DFT results

| compound | space group | case | experimental value | method | result |
|---|---|---|---|---|---|
| ZnFe₂TcO₆ | R32 | - | - | r²SCAN | volumetric mass density 5.95 g/cm^3; formation energy with respect to competing phases 32 meV atom⁻¹; cohesive energy of the solid 5.05 eV/atom |
| Li2ZrS3 | C2/c | - | - | r²SCAN | volumetric mass density 3.12 g/cm^3; formation energy with respect to competing phases 18 meV atom⁻¹; cohesive energy of the solid 4.66 eV/atom |
| ThIrC₆ | Fmmm | treated as non-magnetic | - | r2SCAN+rVV10 | volumetric mass density 8.60 g/cm^3; cohesive energy of the solid 7.72 eV/atom; D(E_F) 0.361 per eV per atom |
| CaFe₄P₁₂ | Im3̄ | - | - | r²SCAN | volumetric mass density 4.48 g/cm^3; formation energy with respect to competing phases 30 meV atom⁻¹; cohesive energy of the solid 4.08 eV/atom; D(E_F) 0.43 per eV per atom |
| LiZrIrSn | F-43m | - | - | r²SCAN | volumetric mass density 10.09 g/cm^3; formation energy with respect to competing phases -128 meV atom⁻¹; cohesive energy of the solid 5.26 eV/atom |
| K₃VO₃(OH) | P2₁/m | - | - | r2SCAN+U+rVV10 | volumetric mass density 2.87 g/cm^3; formation energy with respect to competing phases 83 meV atom⁻¹ |
| ZnCrSe2 | P3m1 | - | - | r²SCAN | volumetric mass density 5.33 g/cm^3; formation energy with respect to competing phases 164 meV atom⁻¹; cohesive energy of the solid 3.13 eV/atom; D(E_F) 0.59 per eV per atom |
| potassium cyanide | P2₁/m | - | KCN (Fm-3m): density = 1520 kg/m³ (289 K) | r²SCAN | volumetric mass density 1.86 g/cm^3; cohesive energy of the solid 4.77 eV/atom |
| Cs₃NiCoO₅ | P1 | - | - | r2SCAN+U | volumetric mass density 4.31 g/cm^3 |
| PmLuO3 | Cm | - | - | GGA-PBEsol | volumetric mass density 8.78 g/cm^3 |
| EuOs₂As₂ | I4/mmm | - | - | r²SCAN | volumetric mass density 11.82 g/cm^3; formation energy with respect to competing phases 197 meV atom⁻¹; cohesive energy of the solid 5.26 eV/atom; D(E_F) 0.52 per eV per atom |
| RbV3O6 | P-1 | - | - | r2SCAN+U | volumetric mass density 3.68 g/cm^3; formation energy with respect to competing phases 52 meV atom⁻¹ |
| CsYb₂I₅ | I4/mcm | - | - | r2SCAN+rVV10 | volumetric mass density 6.07 g/cm^3; formation energy with respect to competing phases 54 meV atom⁻¹; cohesive energy of the solid 3.28 eV/atom |
| KFe₂S₃ | Cmcm | - | density = 3.04 g/cm³ (rasvumite, from X-ray cell) | r²SCAN | volumetric mass density 2.97 g/cm^3; formation energy with respect to competing phases -32 meV atom⁻¹; cohesive energy of the solid 4.08 eV/atom |
| Mn2CrF6 | P42/mnm | - | - | r2SCAN+U | volumetric mass density 3.82 g/cm^3; formation energy with respect to competing phases 41 meV atom⁻¹ |
| lithium hydride | P4₂/mnm | - | LiH (Fm-3m): cohesive energy = 112.1 kcal/mol, or 2.431 eV per atom (atomization energy per formula unit); LiH (fcc, Fm-3m): density = 0.775 g/cm³ | GGA-PBE | volumetric mass density 0.65 g/cm^3; formation energy with respect to competing phases 37 meV atom⁻¹; cohesive energy of the solid 2.32 eV/atom |